First-principles data

Within LDA, LiRhS₂ (space group P-3m1) is found to have a Debye characteristic temperature from elastic data of 407.1 K.